DFT results

TiSi$_2$O$_6$ (C2/c, No. 15), p-type transport | HSE06 + spin-orbit coupling | highest power factor over relaxation time (300 K): 12 ×10¹⁰ W/(m K² s) | highest power factor over relaxation time (600 K): 18 ×10¹⁰ W/(m K² s) | highest power factor over relaxation time (900 K): 22 ×10¹⁰ W/(m K² s)
BeAlB (F-43m), electrons | r2SCAN + spin-orbit coupling (remark: The undoped crystal's own electrons and holes change the coefficient by 10 μV/K or more up to 10¹⁹ per cm³ at 300 K, up to 10²⁰ at 600 K and up to 10²⁰ at 900 K, and the second set's often at heavier doping and lower temperature too. Those values, of which some even have their sign reversed, hang on the gap, and on giving electrons and holes the same relaxation time. r2SCAN can close a real gap. HSE06 gives these bands a gap of 0.24 eV) | highest power factor over relaxation time (300 K): 6.7 ×10¹⁰ W/(m K² s) | highest power factor over relaxation time (600 K): 19 ×10¹⁰ W/(m K² s) | highest power factor over relaxation time (900 K): 39 ×10¹⁰ W/(m K² s)